Computed values

When gaseous AlCl(iPr-amd) (name: chloro(N,N'-diisopropylacetamidinato)aluminium) is calculated with ωB97M-V//ωB97X-D3(BJ) (remark: not checked against measurements), the EA_adiab is 1.06 eV.
We ran ωB97M-V//ωB97X-D3(BJ) on gaseous YCp(SH) (name: (cyclopentadienyl)(sulfanyl)yttrium) (remark: not checked against measurements) and found that its EA_adiab is 0.86 eV.
When gaseous Zr(NMe2)2(OSiH3) (name: bis(dimethylamido)(siloxo)zirconium) is calculated with ωB97M-V//ωB97X-D3(BJ) (remark: not checked against measurements), the EA_adiab is 0.32 eV.
When gaseous ZrH (name: zirconium monohydride) is calculated with PBE0-D3(BJ)//ωB97X-D3(BJ) (remark: a ground state's spin is unsure), the EA_adiab is 0.62 eV.
We ran PBE0-D3(BJ)//ωB97X-D3(BJ) on gaseous WI6 (name: tungsten hexaiodide) (remark: not checked against measurements; the neutral has a lower form; this method's vertical and adiabatic electronic energies are in an impossible order, so at least one is poor) and found that its EA_adiab is 4.14 eV.
We ran CCSD(T)//ωB97X-D3(BJ) on gaseous WF4(OH) (name: tetrafluoro(hydroxo)tungsten) (remark: not checked against measurements; a ground state's spin is unsure) and found that its EA_adiab is 1.95 eV and its vertical electron detachment energy of the anion is 2.62 eV.
When gaseous Sc(OiPr)2 (name: diisopropoxoscandium) is calculated with ωB97M-V//ωB97X-D3(BJ) (remark: not checked against measurements), the EA_adiab is 0.69 eV.
We ran ωB97M-V//ωB97X-D3(BJ) on gaseous Mo(NCMe) (name: (acetonitrile)molybdenum) (remark: not checked against measurements; a ground state's spin is unsure; the ion may have a lower form) and found that its EA_adiab is 0.62 eV.
When gaseous SiCl2(NMe2)2 (name: dichlorobis(dimethylamino)silane) is calculated with CCSD(T)//ωB97X-D3(BJ) (remark: not checked against measurements; the ion is at best metastable; a dipole-bound anion wouldn't show in this basis), the EA_adiab is -0.29 eV.
We ran B2GP-PLYP-D3(BJ)//ωB97X-D3(BJ) on gaseous FeH2 (name: iron dihydride) (remark: this method's mean absolute error is over its lab check's limit; spin-contaminated) and found that its EA_adiab is 0.63 eV.